r²SCAN run on Sr2PdSn2 (C2/m) finished: average Sr Bader charge = 1.35 e, average Pd Bader charge = -1.04 e, average Sn Bader charge = -0.83 e